DFT results

Formula, Space group, System, Theory, Remark, Theoretical band gap [eV], measured
K2AlInO4, P2/m, -, DD-RSH-CAM+SOC, -, 6.13, -
orthorhombic Zr4RuCu, Cmmm, -0.5% biaxial strain in the (100) plane, DFT-HSE06, -, 0.00, -
tetragonal ordered Ba0.75Ca0.25Se, P4/mmm, -, RS-DDH, -, 3.17, -
tetragonal ZnSc2Zr, P4/mmm, -, DFT-r2SCAN, -, 0.00, -
tetragonal ordered Hg0.6Zn0.4Te, I-4m2, -2.4% uniaxial strain along [001], DFT-HSE06, -, 0.71, -
Co2NiGe3, C2/m, -, DFT-PBEsol, -, 0.00, -
Ba2Y2Li3Ag, I4mm, -, DFT-HSE06, -, 0.00, -
triclinic ordered Mg0.2Cd0.8Se0.8S0.2, P1, -, vdW-DF3-opt2, -, 0.84, -
tetragonal Ga4NP2Sb, P-4m2, -, PBEsol+D3, -, 0.00, -
CsLaSe2, P-3m1, on the lattice of CsYSe2, DFT-PBEsol, -, 1.80, -
tetragonal EuPtSn2Si, I4mm, -, PBEsol+U+SOC, -, 0.00, -
beta-cristobalite SiO2, I-42d, "+3% uniaxial strain along [100], other dimensions held", DFT (LDA), -, 6.50, "unstrained SiO2 (hexagonal, P3121): band gap 8.9 eV (direct)"
tetragonal CaIrSn, P4/nmm, "+3% biaxial strain in the (001) plane, other dimensions held", DFT (LDA), -, 0.00, -
tetragonal SrCaSb, I4/mmm, at 2 GPa, r²SCANh, doubtful, 0.64, -
BeCdHgSe3, Cm, -, DFT-PBEsol, -, 0.53, -
monoclinic Cu3YAl2O6, C2/m, -, DFT-HSE06, -, 3.42, -